We ran r2SCAN+rVV10 on the reaction Ru(tmm)(CO)3 → Ru(tmm)(CO)2* + CO (Ru(tmm)(CO)3 = tricarbonyl(trimethylenemethane)ruthenium) at a full inhibitor layer of ethanol (bound by EtOH + OH* → C2H5O* + H2O; 4.7 per nm²), less one molecule per cell, on amorphous Ta$_{2}$O$_{5}$ with 4.7 OH/nm² (1.27 nm² surface unit cell) (remark: not checked against measurements; a higher saddle may lie on the way; from a constrained structure, not a true saddle; one patch of a glass that a learned potential made; the constraint may raise the top; the slab has a lower form) and found that its transition-state energy referenced to the reactants at infinite separation is 2.78 eV, its activation barrier from the adsorbed state is 3.44 eV and its increase in TS energy caused by the inhibitor, relative to the uninhibited surface, each at its best site is 2.10 eV.
When the reaction O-H* + MoCp2H2 → O-MoH(C5H5)2* + H2 (MoCp2H2 = bis(cyclopentadienyl)dihydridomolybdenum) at a full inhibitor layer of (dimethylamino)trimethylsilane (bound by SiMe3(NMe2) + H* → SiC3H9* + C2H7N; 2.8 per nm²), less one molecule per cell, on amorphous SiO$_{2}$ with 4.1 OH/nm² (1.45 nm² surface unit cell) is calculated with ωB97M-V//r2SCAN+rVV10 (remark: not checked against measurements; a spectator ligand has slipped on or left its metal; one patch of a glass that a learned potential made; the slab has a lower form), the transition-state energy referenced to the reactants at infinite separation is 1.87 eV, the activation barrier from the adsorbed state is 2.66 eV and the increase in TS energy caused by the inhibitor, relative to the uninhibited surface, each at its best site is 1.67 eV.
We ran rev-vdW-DF2//r2SCAN+rVV10 on the reaction [C7H5O2]* + MoCl5 → Cl* + [C7H5O2]MoCl4 at a full inhibitor layer of benzoic acid (bound by PhCOOH + NH2* → C7H5O2* + NH3; 4.3 per nm²), less one molecule per cell, on amorphous Si$_{3}$N$_{4}$ surface with 4.3 NH$_{2}$ nm⁻² and 4.3 NH nm⁻² (1.16 nm² surface unit cell) (remark: not checked against measurements; its edge-sharing tetrahedra may be unusually reactive; one patch of a glass that a learned potential made; the slab has a lower form) and found that its transition-state energy referenced to the reactants at infinite separation is 1.54 eV, its activation barrier from the adsorbed state is 2.15 eV, its energy change of reaction from isolated reactants to adsorbed products is -0.23 eV and its overall energy change of reaction from isolated reactants to isolated products is 0.13 eV.
We ran rev-vdW-DF2//r2SCAN+rVV10 on the reaction Ru(dmbd)(CO)3 → Ru(CO)3* + dmbd* (Ru(dmbd)(CO)3 = tricarbonyl(2,3-dimethylbutadiene)ruthenium) at a full inhibitor layer of 3-hexyne (bound by hexyne → C6H9* + ½ H2; 2.7 per nm²), less one molecule per cell, on bare Cu(111) slab (1.48 nm² surface unit cell) (remark: not checked against measurements; an unconfirmed saddle; the inhibitors move aside, over an unknown barrier) and found that its transition-state energy referenced to the reactants at infinite separation is 0.66 eV and its activation barrier from the adsorbed state is 1.39 eV.